Computed values

Crystal & Space group & Case & Functional & Remark & Result \\
\hline
RhPt3Cu12 & P4/mmm & Ni substituting for Cu (site 3 of 5), 4.17% Ni & r2SCAN & - & density of states within about 0.4 eV of the Fermi level 0.609 states/eV per atom \\
hexagonal close-packed Ti & - & Rh substitutional (Rh_Ti), site fraction 1/36 & HISS & - & density of states within about 0.4 eV of the Fermi level 0.646 states/eV per atom \\
ScHf3Pt12 & #123 & neutral antisite Hf on the Pt sublattice (Hf_Pt) (site 1 of 5), 32-site supercell & MS1 & - & density of states within about 0.4 eV of the Fermi level 0.277 states/eV per atom \\
TiMnFeAl & #216 & Sn-on-Al substitution (Sn_Al), site fraction 1/8 & PBEsol & - & density of states within about 0.4 eV of the Fermi level 0.859 states/eV per atom; spin polarisation near the Fermi level -75.74 %; net spin moment of the cell 14.76 μB; largest spin moment on one atom 1.548 μB \\
NbCo4Ni & #216 & neutral antisite Nb on the Ni sublattice (Nb_Ni), 24-site supercell & r²SCAN+rVV10 & - & density of states within about 0.4 eV of the Fermi level 0.966 states/eV per atom; spin polarisation near the Fermi level -31.99 %; largest spin moment on one atom 1.746 μB \\
Rh2Ga2Ge & P-3m1 & - & HISS & - & density of states within about 0.4 eV of the Fermi level 0.358 states/eV per atom \\
Ti2AgAl5 & #123 & Ge-on-Al substitution (Ge_Al) (next to 8 Al and 4 Ti), site fraction 1/20 & LDA & - & density of states within about 0.4 eV of the Fermi level 0.457 states/eV per atom \\
Nb2IrRh & #123 & Ni-on-Rh substitution (Ni_Rh), with 25% nickel & r²SCAN-L & - & density of states within about 0.4 eV of the Fermi level 0.847 states/eV per atom \\
Hf5NiSb3 & #193 & neutral vacancy on the Ni sublattice (V_Ni), 36-site supercell & r2SCAN & - & density of states within about 0.4 eV of the Fermi level 0.601 states/eV per atom \\
TaRuRhNi & #47 & Fe-on-Ru substitution (Fe_Ru), site fraction 1/8 & r2SCAN & - & density of states within about 0.4 eV of the Fermi level 0.687 states/eV per atom; spin polarisation near the Fermi level 2.08 %; net spin moment of the cell 5.261 μB; largest spin moment on one atom 2.817 μB \\
RhCu7 & #225 & - & LDA & doubtful: the k-mesh, or the interpolation on it, may be too coarse & density of states within about 0.4 eV of the Fermi level 0.487 states/eV per atom \\
CuNiIrS4 & Imma & Mn substituting for Ni, 1 in 4 & HSE06 & - & density of states within about 0.4 eV of the Fermi level 0.259 states/eV per atom; spin polarisation near the Fermi level 56.91 %; net spin moment of the cell 3.005 μB; largest spin moment on one atom 3.420 μB \\